zinc-blende cadmium telluride(110) surface [F4̄3m], 6.9 Å film / DFT-PBEsol / EA: 3.74 eV [experiment: CdTe (zinc blende, F-43m): electron affinity = 4.3 eV]